Within r2SCAN+rVV10, polar orthorhombic (Pca21) HfO2 with La on 6.25% of the cation sites and V on 6.25% of the cation sites (zero external stress, single Hf28La2V2O64 SQS cell, concerted ferroelectric switching by O migration across the cation layers via Pbcm) is found to have an average anion displacement during polarization switching, measured against the cations of 0.807 Å and a path-averaged effective charge of an anion of -2.05 e. Within r2SCAN with semicore states, an O atom (bonded to 4 Zn at 1.96 to 2.06 Å) (the higher in coupling of 2 such) in a-Ga-Zn-O (cation ratio Ga:Zn = 1:5) (sample 5, generated by quenching, no defect introduced) (remark: such values missed their lab check; a learned potential made the glass) is found to have a nuclear quadrupole coupling constant C_Q of ¹⁷O of 2.58 MHz. Within optB86b-vdW on r2SCAN geometries, dissolved Ca in Au (space group Fm-3m) (remark: the same calculation in r2SCAN missed its lab check on differences between solutes) is found to have an equilibrium activation enthalpy of vacancy-assisted diffusion, with its most stable site as the zero of energy of 1.02 eV. GaN, layered hexagonal, buckling suppressed by constraint, cation-site dopants Li (4.17%) and Ti (8.33%) (no applied stress, one SQS realization with cell contents Ga42Ti4Li2N48) was studied in HSE06 on r2SCAN+rVV10 geometries (remark: not checked against measurements), where its relative energy with respect to the wurtzite phase equals 379.2 meV per formula unit. A Ga atom (bonded to 4 O at 1.79 to 1.89 Å) (the lower in coupling of 2 such) in a-Ga-Zn-O (cation ratio Ga:Zn = 5:1) (sample 3, generated by quenching, no defect introduced) was studied in LAK on r2SCAN geometries (remark: such values missed their lab check; a learned potential made the glass), where its C_Q(⁷¹Ga) equals -25.2 MHz. Within HSE06, a technetium atom occupying a silicon lattice site in alpha-quartz SiO2 (charge +1, spin 1, about C2 symmetry, nucleus: O with 2 Si at 1.60 to 1.62 Å, 3.98 Å from the atom with the most spin, mean of 2 alike) is found to have an a_iso(¹⁷O) of -0.39 MHz, an A_dip(¹⁷O) (A∥ = A_iso + 2A_dip) of -0.42 MHz, a ¹⁷O nuclear quadrupole coupling e²Qq/h of -5.41 MHz, an asymmetry parameter of the electric-field-gradient (EFG) tensor of 0.25, a ∫(ρ↑ − ρ↓) dV over the atom's Voronoi cell of 0.003 electrons and a p-orbital spin population in the atom's PAW sphere of 0.003 electrons. An O vacancy (charge 0; 2.2 Å into the amorphous InGaZnO4 from the interface; nearest its centre are Ga at 1.6 Å, Zn at 1.6 Å and Zn at 1.7 Å) in a stack of non-crystalline SiO2 layer over a non-crystalline InGaZnO4 underlayer was studied in PBEsol on HSE06 geometries (remark: atoms' shifts narrowly missed their lab check; one small model of the interface), where its defect-induced initial-state ΔEB(Ga 2p) for one atom at a distance of 1.6 Å from the defect center equals 0.61 eV, its defect-induced initial-state ΔEB(Zn 2p) for one atom at a distance of 1.6 Å from the defect center equals 0.93 eV, its defect-induced initial-state ΔEB(Zn 2p) for one atom at a distance of 1.7 Å from the defect center equals 1.06 eV, its defect-induced initial-state ΔEB(O 1s) for one atom at a distance of 2.8 Å from the defect center equals 0.09 eV, its defect-induced initial-state ΔEB(O 1s) for one atom at a distance of 2.9 Å from the defect center equals 0.04 eV and its mean initial-state O 1s core-level shift (CLS) in binding energy due to the defect for 2 atoms at 3.0 Å from its centre equals 0.13 eV. An O atom (bonded to 2 In and 2 Zn at 1.99 to 2.18 Å) (the lower in coupling of 2 such) in amorphous mixed oxide of indium, gallium and zinc in the atomic proportions 2:1:3 (sample 4, generated by quenching, no defect introduced) was studied in r2SCAN with semicore states (remark: such values missed their lab check; a learned potential made the glass; the sign means little, as η is near 1), where its nuclear quadrupole coupling constant C_Q of ¹⁷O equals -2.80 MHz. the Ga(OH)2(H2O)-NHGa(OH)2(H2O) + HF2⁻ + NH4⁺ reaction (aqueous, Ga-N cleavage, GaN cluster model) (1 M pre-complexed etchant, +3 explicit H2O, new metal-ligand bond forms first) was studied in ωB97M-V/SMD//B3LYP-D4 (remark: this method missed its lab check; includes the metal's uptake of water; the metal may hold too few waters; forms with a further bridge, which can be much lower, were left out), where its relative Gibbs energy of TS1 (Ga-F formation, 25 °C, separated reactants taken as zero) equals 0.0 kJ mol⁻¹. Within r2SCAN, a scandium atom occupying an aluminum lattice site paired with hydrogen at an interstitial site in wurtzite AlN (charge +1, atom: N with 1 H at 1.03 Å, 3 Al at 1.96 to 1.99 Å and 1 Sc at 2.13 Å, 1.0 Å from the defect) is found to have a ground-state Bader charge of N of -2.06 e and a change in N Bader charge relative to the perfect crystal of 0.34 e. the reaction Ta((CH3)3CN)(N(CH3)2)3(NH2)* → Ta((CH3)3CN)(N(CH3)2)3* + NH2* on N-terminated ε-TaN(10-11) was studied in r2SCAN+rVV10//rev-vdW-DF2 (remark: this method puts whole depositions too far uphill), where its reaction energy E_rxn, non-interacting separate adsorbates equals -1.15 eV. the reaction Ru(hfac)2(CO)2* → Ru(hfac)(CO)2* + hfac* on Ru(0001) precovered with 5.0 H per nm² (1.59 nm² cell, hfac: hexafluoroacetylacetonate) was studied in harmonic transition-state theory on RPBE//rev-vdW-DF2 (remark: the search may have missed a lower arrangement of the layer; any barrier to entering the layer is left out; DFT didn't follow the whole path; may be too fast, as any rise to the separated fragments isn't counted), where its decadic logarithm of the reactive sticking coefficient at 300 °C in the absence of blocking by the layer equals -20.2. A vanadium atom occupying a silicon lattice site paired with a missing silicon atom in 4H-SiC (4H polytype, charge -2, spin 1/2, on the hexagonal site of Si and the quasi-cubic site of Si, about C1 symmetry, nucleus: Si with 4 C at 1.82 to 1.91 Å, 1.82 Å from the atom with the most spin) was studied in HSE06 (remark: the ground state is unsure), where its ∫(ρ↑ − ρ↓) dV over the atom's Voronoi cell equals 0.007 electrons, its net s-electron spin within the atom's projector augmented-wave sphere equals -0.003 electrons, its p-orbital spin population in the atom's PAW sphere equals -0.007 electrons and its atomic d spin population ρd (PAW sphere) equals 0.010 electrons. An O atom (neighbours In at 2.08 Å (which has 5 O), In at 2.22 Å (6 O), In at 2.44 Å (5 O), In at 2.52 Å (5 O); 3.9 Å from the defect) at an O vacancy holding two H (charge 0; as two H on metals; the missing O was bonded to 3 In and 1 Zn; nearest metals In at 2.1 Å, In at 2.1 Å, Zn at 2.3 Å, In at 2.5 Å and Zn at 2.9 Å) in amorphous mixed oxide of indium, gallium and zinc in the atomic proportions 3:1:1 was studied in r2SCAN ΔSCF (remark: not checked against measurements; a learned potential made the glass), where its O 1s core-level binding energy shift relative to the O average in the defect-free film equals -0.58 eV. adsorbed atomic F on Al-terminated Ni2Al3(10-11) was studied in detailed balance with unit sticking on optB88-vdW//rev-vdW-DF2 (remark: the same calculation in rev-vdW-DF2 missed its lab check on binding energies), where its log₁₀ of the desorption rate coefficient in s⁻¹ at 200 °C equals -48.9, its log₁₀ of the desorption rate coefficient in s⁻¹ at 300 °C equals -37.8 and its log₁₀ of the desorption rate coefficient in s⁻¹ at 400 °C equals -30.0. An oxygen atom occupying an arsenic lattice site paired with a tin atom occupying a gallium lattice site in cubic GaAs (charge +1, spin 1/2, about C3v symmetry, nucleus: Ga with 4 As at 2.45 to 2.46 Å, 8.11 Å from the atom with the most spin, mean of 3 alike) was studied in HSE06 (remark: this charge is never the stable one; the isotropic part lacks core polarization), where its ⁶⁹Ga isotropic hyperfine coupling equals 10.7 MHz and its dipolar hyperfine coupling T(⁶⁹Ga) (A∥ = A_iso + 2T) equals 1.50 MHz. gaseous Se(tBu)2 (name: bis(tert-butyl)selenium) was studied in ωB97X-D3(BJ), where its q_Hirshfeld(Se) equals -0.01 e and its Hirshfeld charge on each tert-butyl ligand equals 0.00 e. Within r2SCAN, O on As's site next to Si on Al's site in zinc-blende AlAs (space group F-43m) (in its lowest form at each charge) (remark: the pair may not be bound; not checked against measurements) is found to have a relaxation volume of the defect with charge +2, electron chemical potential at the VBM of -6.9 Å3, a defect relaxation volume in charge state +2 at EF = E_CBM of -13.2 Å3, a biaxial strain coefficient of the defect formation energy ((001) plane, tensile positive), lowest value over all orientations, charge state +2, Fermi energy at the valence-band edge of -5 meV/%, a largest (most positive) strain derivative of the formation energy among defect orientations, (001) biaxial tension, charge state +2, Fermi level at the valence band maximum of 112 meV/%, a strain derivative of the defect formation energy for uniaxial stress along [110] (tensile strain positive), charge state +2, EF at the VBM, minimum over defect orientations of -13 meV/% and a max. dE_f/dε over orientations (uniaxial stress ∥ [110], tensile ε > 0, q = +2, EF = E_VBM) of 109 meV/%. Within DD-r2SCAN, a beryllium atom occupying a gallium lattice site paired with an iron atom occupying a gallium lattice site in hexagonal GaN (ground-state configuration in each charge state) (remark: not checked against measurements) is found to have a lowest diagonal component of the elastic dipole tensor in its principal axes, for charge state +1 and a Fermi level at the valence band edge (positive if it swells the crystal) of -8.8 eV, an elastic dipole P_mid (intermediate eigenvalue, positive for outward expansion of the crystal), charge +1, EF = VBM of -4.1 eV and an elastic dipole tensor, max. principal value (q = +1, EF at VBM, > 0 for expansion) of -1.2 eV. Within HSE06, substitutional aluminum paired with substitutional sulfur in diamond-cubic Ge (total spin moment of 1 μB in the 0 charge state and 0 μB in the -1 charge state) (remark: it has rearranged away from the named sites; one vibration describes it poorly; such barriers missed their lab check, and real ones can be far lower) is found to have a classical electron capture barrier at charge 0 from the configuration coordinate diagram of 0.06 eV. Within PBEsol ΔSCF on r2SCAN+rVV10 geometries, a surface Al atom (bonded to 5 O, and to O of the adsorbate; 0.2 Å below the adsorbate-free surface's top heavy atom) beside intact adsorbed MeOH on pristine α-Al2O3(1-102) (surface coverage 0.82 nm⁻²) is found to have an Al 2p3/2 core-level shift with respect to the substrate line of 0.11 eV. the oxygen interstitial (O_i) in the vicinity of the monolayer WSe2/a-HfO2 interface (site in a-HfO2 at 6.8 Å from interface no. 2, coordinated by 3 Hf in the 0 state and by 3 Hf in the -2 state) was studied in TASK (remark: one site in one model; shallow levels aren't counted; its depth differs with its charge), where its stable net charge for a Fermi energy anywhere between the band edges of the WSe2 monolayer equals -2 e. Within rev-vdW-DF2 on r2SCAN+rVV10 geometries, one Xe atom on free-standing monolayer h-BN with a triangular 16-atom hole (ten B and six N) whose 12 rim atoms are replaced by O (the relaxed defect's two sides differ, and one is called the upper) (remark: r2SCAN+rVV10 missed its lab check on the few such cases measured) is found to have an adsorption energy in the physisorption well on the upper side, negative if bound of -0.140 eV. An In atom (with a share of the trapped electrons; neighbours O at 2.10, 2.17, 2.20, 2.24 and 2.32 Å; nearest metal In at 2.86 Å; 1.98 Å from the defect) at an O vacancy with one H 2.6 Å away (charge -1; as H on metal; the missing O was bonded to 2 In and 2 Zn; the metals nearest to the vacant site are In at 1.6 Å, In at 2.0 Å, Zn at 2.2 Å, Zn at 2.3 Å and Ga at 3.4 Å) in reduced-density amorphous InGaZnO4 (ρ = 5.24 g cm⁻³) was studied in r2SCAN (remark: such values missed their lab check, which had only other elements; a learned potential made the glass; metals trap two of the electrons, and in HSE06 such forms are almost never as stable as charge +1), where its ¹¹⁵In NMR quadrupolar coupling parameter C_Q equals 178 MHz and its EFG tensor asymmetry equals 0.77. Within G0W0@ωB97X-D3(BJ)//ωB97X-D3(BJ), gaseous RuOCl4 (name: tetrachlorooxoruthenium) (remark: not checked against measurements) is found to have a binding energy of the occupied level numbered 13 from the HOMO, degenerate sets counted once of 25.8 eV and a binding energy of the occupied level numbered 14 from the HOMO, degenerate sets counted once of 31.2 eV. Within RPBE//rev-vdW-DF2, a CN adlayer on Al-terminated tetragonal D0₂₃ ZrAl3(110) (supercell area of 1.47 nm²) (remark: not checked against measurements; the surface itself rearranges; at best metastable in rev-vdW-DF2; may be far too high, as forms that rebuild the surface were set aside) is found to have a mean energy of formation per adspecies at a surface density of 10.2 nm⁻², relative to CH4(g), NH3(g) and H2(g) of 2.82 eV. Within r2SCAN, a Zn atom (bonded to 4 O; 3.46 Å from the defect) at interstitial H (charge -1; as a hydroxyl; nearest metals Ga at 2.3 Å, Zn at 2.5 Å, In at 2.6 Å, In at 2.8 Å and Zn at 2.8 Å) in amorphous mixed oxide of indium, gallium and zinc in the atomic proportions 3:1:2 (remark: not checked against measurements; a learned potential made the glass; it may ionize in a larger cell; metals trap two of the electrons, and in HSE06 such forms are almost never as stable as charge +1; without the cell's charged background, about 0.2 eV higher per unit of positive charge; with the core hole its sign may differ) is found to have an initial-state Zn 1s binding energy relative to the average for zinc in the defect-free film of 0.32 eV and a Zn 1s BE shift (initial state only, same atom, defective minus pristine) of -0.10 eV. Within LAK on r2SCAN geometries, an O atom (bonded to 4 In at 2.07 to 2.38 Å) in amorphous In2O3 (sample 6, generated by quenching, no defect introduced) (remark: such values missed their lab check; a learned potential made the glass) is found to have a nuclear quadrupole coupling constant C_Q of ¹⁷O of 2.58 MHz. An N atom (in NH; bonded to H, and to 3 Ir of the surface) of the adsorbed product of the step NH2* → NH* + H* (earlier: NH2 is adsorbed alone) on bare Ir(111) slab (surface coverage 0.98 nm⁻²) was studied in r2SCAN ΔSCF on r2SCAN+rVV10 geometries (remark: the product may have lower forms), where its N 1s core-level binding energy relative to EF (calibrated against one experimental peak) equals 398.13 eV. Within r2SCAN, vacancy-mediated tantalum diffusion in Ni3Si (space group Pm-3m) (substitutional on the Ni site, paired with V_Ni) (remark: this method missed its lab check; an upper bound) is found to have a Q at fixed vacancy concentration of 0.78 eV. Within PBE0-D3(BJ)/SMD//B3LYP-D4 with 12 explicit outer waters, the binding of C6H4O2²⁻ to [Mn(C6H4O2)(H2O)4] in water to give [Mn(C6H4O2)2(H2O)]²⁻ and 3 H2O (ligand, in any protonation state: catecholate) (remark: the same calculation in ωB97M-V/SMD missed its lab check; the method's mean absolute error on like measurements is 3.3 log units) is found to have a log stability constant (log₁₀ K) at 25 °C of 8.6. Within r2SCAN on HSE06 geometries, a silicon atom occupying a hafnium lattice site paired with a native oxygen interstitial in polar orthorhombic HfO2 (space group Pca2_1) (charge -1, spin 1/2, about C1 symmetry, nucleus: Si with 6 O at 1.75 to 2.00 Å, part of the defect, 1.76 Å from the atom with the most spin) (remark: this charge is never the stable one; the electron may be partly the host's own; the isotropic part lacks core polarization) is found to have a Si-29 contact hyperfine constant of 19.3 MHz and an anisotropic HF interaction constant b for ²⁹Si (defined by A∥ = a + 2b) of -0.77 MHz.